First-principles data

* NiPd2CoFe4 (R3m): r2SCAN density of states within about 0.2 eV of the Fermi level 0.890 states/eV per atom, spin polarisation near the Fermi level -73.52 %, largest spin moment on one atom 3.139 μB
* GaIn2NAs2 (Imm2): r2SCAN density of states within about 0.2 eV of the Fermi level 0.081 states/eV per atom
* SnHfSr2O6 (P4/mmm): AM05 computed smallest direct gap 2.711 eV
* LiC (Immm), (001)-plane biaxial strain: +2%, cell clamped out of plane: MACE-MPA-0 (machine-learned potential) energy relative to the unstrained cell 4.970 meV/atom, mean in-plane stress, positive in tension 3.147 GPa
* iron monosilicide (P6_3/mmc), atoms initially in the NiAs-type arrangement: r2SCAN (remark: doubtful: it includes the strain energy of another functional's geometry) energy relative to the P213 structure 216.7 meV/atom
* Ni3Pd4 (R-3m), antiferromagnetic order between adjacent (11-20) planes: r2SCAN net magnetic moment 0.0 μB per atom
* cubic perovskite potassium nickel trifluoride, +1.5% biaxial strain parallel to (001): LDA+U (remark: not the ground state) net magnetic moment 0.4 μB per atom
* In5GaN6 (Cm): PBEsol volume 15 Å³ per atom
* GeSi2 (Imm2), +1.6% biaxial strain parallel to (001): Tersoff (force field) lowest optical phonon at the zone centre (negative if imaginary) 150.8 cm⁻¹
* AlB3N3P (Imm2): rev-vdW-DF2 computed band gap 1.2 eV
* 1T-platinum disulfide, -1.2% biaxial strain parallel to (0001): rev-vdW-DF2 lowest optical phonon at the zone centre (negative if imaginary) 292.0 cm⁻¹
* Si3GeSn2 (Imm2), +3% uniaxial strain parallel to [010]: r2SCAN+rVV10 density of states within about 0.2 eV of the Fermi level 0.101 states/eV per atom
* Hf2S3Se, two-dimensional crystal: r2SCAN ionization potential 6.3 eV
* SnSi4Ge5 (I-4): PBEsol volume 23 Å³ per atom
* AuMn2TiO4 (Pmmm): PBE density of states within about 0.2 eV of the Fermi level 0.206 states/eV per atom, spin polarisation near the Fermi level -67.36 %, largest spin moment on one atom 4.177 μB
* Ge3Si5 (Cmm2), at 2 GPa: HSE06 computed smallest direct gap 0.943 eV
* GeSi3O8 (C2), -2.25% biaxial strain parallel to (001): PBEsol+D3 computed smallest direct gap 4.690 eV
* Nb3TaP4 (P1), 44% unlike-species pairs, P1 ordering: PBE energy relative to the Cm order 0.002 meV/atom
* chromium dioxide (P4_2nm): PBE (remark: not the ground state; doubtful) formation energy -1.9 eV per atom [experiment: CrO2 (P42/mnm): formation enthalpy = -582 kJ/mol (298 K)]
* boron arsenide (P6_3/mmc): LDA bulk modulus 63 GPa [experiment: BAs (cubic, F-43m): bulk modulus = 148 GPa]
* VZnO3 (Cmcm): r2SCAN volume 14 Å³ per atom
* NbTaN2 (P3m1), +2% uniaxial strain parallel to [11-20]: PET-MAD-S 1.6 (machine-learned potential) energy relative to the unstrained cell 5.390 meV/atom, uniaxial stress, positive in tension 7.920 GPa
* KBiZr2O6 (C2/m): PBE (remark: without LO-TO splitting) highest zone-center phonon frequency 735 cm⁻¹
* Co2Cr3Si (Fd-3m): PBE formation energy 0.0 eV per atom